{"compound": "Pt3AuPd2Cu6", "space_group": "I4mm", "method": "PET-OMat-S (machine-learned potential)", "ΔHf [eV per atom]": -0.12}